DFT results

isolated neutral Be–B atom pair, ΔE = E_pair − ΣE_atom, lowest electronic state identified
functional: scalar-relativistic ωB97M-V
remark: not checked against measurements
interaction energy at a separation of 0.6 Å: 47.22 eV
interaction energy at a separation of 0.7 Å: 32.05 eV
interaction energy at a separation of 0.8 Å: 22.52 eV
interaction energy at a separation of 0.9 Å: 15.70 eV
interaction energy at a separation of 1 Å: 10.63 eV
interaction energy at a separation of 1.1 Å: 7.003 eV

precomplex for the vapor-phase addition of Si(OCH3)3(CH2CH2CH3) to cyclic OSiH2OSiH2 forming Si(OCH3)2(CH2CH2CH3)(OSiH2OSiH2OCH3), singlet; second reactant: a molecular model of a siloxane ring of two Si; surface modeled: silica
functional: r²SCAN-D4//ωB97X-D3(BJ)
remark: not checked against measurements
enthalpy at 298 K with respect to the infinitely separated reactants: -33.5 kJ/mol

electron-induced loss of a singly charged oxygen cation from gas-phase CrO2Br leaving neutral CrOBr and 2 free electrons
functional: ωB97M-V//ωB97X-D3(BJ)
remark: not checked against measurements
thermodynamic threshold (T = 0 K): 17.96 eV

a 2-atom Ni cluster on TiN(111), with a full layer of O in the places of the next N, lowest form found, unreacted with the surface
functional: RPBE
remark: the same calculation in r2SCAN+rVV10 missed its lab check; rests on an intact structure that is metastable against reacting with the surface; an idealized termination
energy gain per atom on clustering of isolated adatoms (positive if clustering is favourable): -0.09 eV
E_detach (one atom to an isolated adatom): -0.18 eV
energy per metal atom referenced to the bulk phase of the metal: 2.31 eV
mean adsorption energy per atom relative to free atoms (positive = exothermic): 1.82 eV

diamond cubic Si (Fd-3m), B substitutional next to a Ni interstitial defect, charge -1, atom: Ni with 1 B at 2.02 Å and 6 Si at 2.37 to 2.48 Å, part of the defect
functional: HSE06 ΔSCF on r²SCAN geometries
remark: such values missed their lab check, which had only other elements; one k-point can split like atoms by about 0.3 eV
Ni 2p BE shift referenced to the Ni_i defect with charge 0: -0.63 eV

NH2NH on O/Mo(110) at an O precoverage of 6.2 atoms/nm², surface cell area 1.12 nm²
functional: RPBE//rev-vdW-DF2
remark: the same calculation in rev-vdW-DF2 missed its lab check on clean surfaces
reaction energy of formation from gaseous NH3 and gaseous H2: 0.57 eV
ΔΔE_ads vs. clean surface (positive = weaker binding): 0.02 eV

a-SiO2 with 4.1 surface OH sites per nm², band of the Si-O stretch of OH bonded to Si (mixed with the motion of the slab's own bonds; the higher in wavenumber of 2 such; one mode per cell) at the reacting site before the step O-H* + O-HfCl3* → (O)2HfCl2* + HCl (earlier: HfCl4 binds at O-H and loses Cl as HCl), cell area 1.5 nm²
functional: r²SCAN+rVV10
remark: such values missed their lab check in r2SCAN+rVV10; one small patch, and a learned potential made the glass
vibrational frequency in the harmonic approximation: 1052 cm⁻¹
harmonic wavenumber after deuteration (H → D): 1019 cm⁻¹

isolated neutral Sn–Xe atom pair, ΔE = E_pair − ΣE_atom, lowest electronic state identified
functional: scalar-relativistic LDA
remark: not checked against measurements
interaction energy at a separation of 0.8 Å: 764.7 eV
interaction energy at a separation of 0.9 Å: 487.4 eV
interaction energy at a separation of 1 Å: 311.7 eV
interaction energy at a separation of 1.1 Å: 203.3 eV
interaction energy at a separation of 1.2 Å: 136.0 eV
interaction energy at a separation of 1.3 Å: 93.05 eV

wurtzite AlN doped with 16.7% Lu on the cation sites, (0001) film, equibiaxial strain -2%, one SQS realization, cell contents Al40Lu8N48
functional: r²SCAN
remark: the same calculation in r2SCAN+rVV10 missed its lab check
high-frequency dielectric constant perpendicular to the c axis: 4.60
ion-clamped dielectric constant parallel to c: 4.79

TiF4 on unpassivated NiAl(110), non-dissociative adsorption, θ = 1.08 nm⁻²
functional: r²SCAN+rVV10
net charge of the adsorbed species by Bader partitioning: -1.18 e
Δφ upon adsorption: 0.12 eV

[Fe(C2H7O7P2)(H2O)4]²⁺ in aqueous solution, octahedral, sextet, ligand bound by 2 phosphoryl O, protonated at alcohol O and phosphoryl O ×3; ligand, in any protonation state: 1-hydroxyethane-1,1-diphosphonate
functional: ωB97M-V/SMD//B3LYP-D4 with 12 explicit outer waters
total outer-water charge (IAO): 0.93 e

isolated neutral Mg–Cd atom pair, ΔE = E_pair − ΣE_atom, lowest electronic state identified
functional: scalar-relativistic Hartree-Fock
remark: not checked against measurements
interaction energy at a separation of 1.8 Å: 6.304 eV
interaction energy at a separation of 2 Å: 3.859 eV
interaction energy at a separation of 2.2 Å: 2.333 eV
interaction energy at a separation of 2.4 Å: 1.399 eV
interaction energy at a separation of 2.6 Å: 0.861 eV
interaction energy at a separation of 2.8 Å: 0.554 eV

bare Cu2O(111), ordered monolayer of the carboxylic acid C12H22O2 (R-COOH → RCOO* + H*, R = undec-10-enyl, H* on a surface anion), 3.23 molecules per nm², 1 per cell
functional: rev-vdW-DF2
remark: a non-stoichiometric surface may be more stable; protons moved, so the layer isn't quite the equation's product; includes a rearrangement of the surface
no. of gauche bonds in tails: 0 per cell
mean number of adsorbate–substrate bonds: 1 per molecule
adsorbate–surface O–Cu bond length: 1.87 Å

CHCHC adsorbed on Al-terminated γ-TiAl(110)
functional: rev-vdW-DF2
remark: this method missed its lab check
reaction energy of formation from gaseous CH4 and gaseous H2: 3.22 eV

interstitial N at the (110) twin boundary in NiSi with the MnP structure, lowest-energy site, one solute atom per 0.68 nm²
functional: r²SCAN
nearest Si neighbor distance of the N solute: 1.76 Å
nearest Ni neighbor distance of the N solute: 1.95 Å
net atomic charge of the N solute (Bader): -2.23 e
nitrogen solute atomic volume from Voronoi analysis: 8.4 Å^3

a single Mo adatom on Ti(0001) under 1.5% of biaxial compression
functional: GGA-PBEsol
remark: the program warned about an electronic state; functionals disagree on its spin
shortest distance to an Ti atom at the transition state of the lowest-barrier hop: 2.20 Å
adatom height at the transition state of the easiest hop, relative to the clean surface's outermost atom: 1.56 Å
abs(μ_spin) on the adatom (Hirshfeld, easiest-hop saddle): 0.00 μ_B

tetragonal (P42/nmc) HfO2 with Dy on 18.8% of the cation sites and compensating vacancies on 4.69% of the O sites, stress-free, one quasi-random Hf26Dy6O61 cell
functional: HSE06 on r²SCAN+rVV10 geometries
remark: not checked against measurements; the tetragonal cell is distorted, and is tetragonal only on average; nearer to cubic than to tetragonal; 4f levels left out
calculated band-gap energy (counting any defect levels): 5.84 eV

GaAl7N8 (Cm), substitutional Hf impurity at the Ga site, ordered alloy, under the most favorable growth conditions for the defect, Δμ_Hf = -2.63 eV and Δμ_Ga = 0 eV relative to the elemental phases
functional: r²SCAN with HSE06 band edges
remark: not checked against measurements
defect formation energy ΔHD,q (q = +1, EF = EV): -1.46 eV
defect formation energy ΔHD,q (q = -1, EF = EV): 8.87 eV
defect formation energy ΔHD,q (q = -2, EF = EV): 14.56 eV
defect formation energy with EF halfway between the VBM and CBM: 1.16 eV

low-density amorphous structure of InGaZnO4 at 4.75 grams per cubic centimetre, O atom (bonded to 1 In and 2 Ga; 3.62 Å from the defect) at an O vacancy (charge 0; the missing O was bonded to 3 In; nearest metals In at 1.7 Å, In at 1.9 Å, In at 2.0 Å, Zn at 3.1 Å and Zn at 3.4 Å)
functional: r²SCAN
remark: not checked against measurements; a learned potential made the glass; with the core hole its sign may differ
O 1s BE shift (initial state only) vs. mean O BE of the defect-free film: -0.32 eV
O 1s binding energy shift in the initial-state approximation, relative to the same atom without the defect: -0.27 eV

gas-phase dissociation CoCl2(NHMe2) → CoCl(NHMe2) + Cl
functional: PBE0-D3(BJ)//ωB97X-D3(BJ)
remark: not checked against measurements
BDE(0 K): 3.83 eV

CHCHCHCHCCHC* + O* → CCHCHCHCCHC* + OH* on Ir(111)
functional: rev-vdW-DF2
remark: this method missed its lab check
barrier height from the separately adsorbed reactants: 1.57 eV

CuAu-ordered GaAlAs2 (P-4m2), Si interstitial defect, alloy with ordered site occupancies
functional: DD-RSH-CAM
remark: a further charge may be stable; a charge may not be stable; a lower state may be missing; the guest may have taken a host atom's site; this method missed its lab check
highest stable defect charge state: 4 e

attack of two HF molecules in water that cleaves the Si–O bond of Si(OH)2F-OSiH3 (a molecular model of SiO2), with 3 extra water molecules treated explicitly, 1 mol L⁻¹ preassembled etchant, via an associative pathway
functional: B3LYP-D4/C-PCM
remark: this method missed its lab check
ΔG at 25 °C from the lower to the upper of the two points defining the ωB97M-V barrier: 54.2 kJ/mol

the reaction SiH2CH3* → SiHCH3* + H* on Si-terminated NiSi2(111)
functional: rev-vdW-DF2
remark: not checked against measurements
reaction energy with each species adsorbed separately: 0.07 eV

wurtzite ZnO doped with 33.3% Ca on the cation sites, cell relaxed to zero stress, single Zn32Ca16O48 SQS, all units switched together via the layered hexagonal phase
functional: GGA-PBEsol
remark: not checked against measurements
polarization switching barrier: 59.2 meV per formula unit
energy offset of the reversed-polarization state from the starting state, without dopant migration: -0.8 meV per formula unit
ferroelectric polarization Ps along c, half of the total reversal 2P_s: 66.8 μC/cm2

the reaction Si2H6* → SiH3SiH2* + H* on Ru(0001) precovered with 5.9 O per nm², 1.02 nm² cell
functional: r²SCAN+rVV10//rev-vdW-DF2
remark: the same calculation in rev-vdW-DF2 missed its lab check on clean surfaces' barriers; an adsorbate has partly split; it may split as it lands
Ea from the adsorbed reactant: 0.06 eV

the gas-phase ion-pair formation e⁻ + Hf(NMe2)(OMe) → Hf(NMe2)⁺ + OCH3⁻ + e⁻
functional: B2GP-PLYP-D3(BJ)//ωB97X-D3(BJ)
remark: not checked against measurements
thermodynamic threshold (T = 0 K): 9.57 eV

zinc-blende BAs, substitutional Sb impurity at the B site
functional: DD-RSH-CAM
nearest-neighbour Sb–As distance, charge state 0: 2.47 Å
off-center distance of the Sb dopant, charge state 0: 0.38 Å

H/4H-SiC(0001) (one H on every first-layer Si), MoO2Cl2 adsorbed, 0.98 nm² supercell
functional: r²SCAN+rVV10
remark: on the hexagonally stacked one of this polytype's two terraces
d_min(Mo_molecule–H_surface): 3.11 Å
net molecular charge in the adsorbed state (Bader partitioning): -0.02 e

cyclo[CH(SiH)CHCHCHCH]* on Si-terminated TaSi2(10-12)
functional: rev-vdW-DF2
remark: this method missed its lab check
reaction energy to form it from the gases SiH4, CH4 and H2: 4.35 eV

Cr3Si (Pm-3n), site-exchange disorder, LRO parameter 0.75, ordered = 1, random = 0
functional: r²SCAN on PBEsol geometries
approximate Cr share of the projected DOS at the Fermi level: 100 %
approximate Si share of the projected DOS at the Fermi level: 0.0 %

LaTe2 (Pma2), r2SCAN structure, axes b < a < c
functional: LAK
remark: without dispersion, so weakly bound layers or chains may lie too far apart; its Fermi surface is small, so slight doping could change this greatly
areal ballistic conductance for transport normal to the (001) plane: 0.00312 ×10¹⁵ S/m²
areal ballistic conductance for transport normal to the (100) plane: 0.0170 ×10¹⁵ S/m²
areal ballistic conductance for transport normal to the (010) plane: 0.0124 ×10¹⁵ S/m²
areal ballistic conductance for transport normal to the (110) plane: 0.0121 ×10¹⁵ S/m²
areal ballistic conductance for transport normal to the (101) plane: 0.0127 ×10¹⁵ S/m²
areal ballistic conductance for transport normal to the (011) plane: 0.0114 ×10¹⁵ S/m²